Crystal  Space group  System  Theory  Result
Co3Pd3Si2Ge  Pm, no. 6  under +4.5% shear between [001] and [010]  PBEsol  density of states N(E) averaged over approximately EF ± 0.2 eV 0.799 states/eV per atom; spin polarization near the Fermi level -44.84 %; largest atomic spin magnetic moment 1.059 Bohr magnetons; ΔE vs. the undeformed cell 6.472 meV/atom; shear stress τ 3.579 GPa
VBiO2Se2  Cmmm, no. 65  at the lattice parameters of BiTaO2Se2  PBE  density of states N(E) averaged over approximately EF ± 0.2 eV 0.689 states/eV per atom; spin polarization near the Fermi level 39.19 %; largest atomic spin magnetic moment 0.634 Bohr magnetons
Ni3Pt2Fe3  Pmmm, no. 47  under +3% shear between [100] and [010]  PBE  density of states N(E) averaged over approximately EF ± 0.2 eV 0.704 states/eV per atom; spin polarization near the Fermi level -49.61 %; largest atomic spin magnetic moment 2.936 Bohr magnetons; ΔE vs. the undeformed cell 4.509 meV/atom; shear stress τ 3.788 GPa
MoZrCN  R3m, no. 160  -  PBE  density of states N(E) averaged over approximately EF ± 0.2 eV 0.389 states/eV per atom; average Fermi velocity 4.828 10⁵ m/s
V2Nb2CN3  Cm, no. 8  -2% [001] uniaxial strain  PBEsol  density of states N(E) averaged over approximately EF ± 0.2 eV 0.456 states/eV per atom
Ba2TiMoO6  I4/mmm  on the lattice of Sr2TiMoO6  LDA  density of states N(E) averaged over approximately EF ± 0.2 eV 0.283 states/eV per atom
In4Ag3  Amm2, no. 38  -  PBE  density of states N(E) averaged over approximately EF ± 0.2 eV 0.371 states/eV per atom
PtCoNiSi6  I4mm  at 6 GPa  PW91  density of states N(E) averaged over approximately EF ± 0.2 eV 0.132 states/eV per atom